Computed values

We ran SOGGA on Cu<sub>3</sub>La<sub>4</sub>S<sub>4</sub>O<sub>4</sub> (Fmm2) and found that its density of states within about 0.4 eV of the Fermi level is 0.426 states/eV per atom.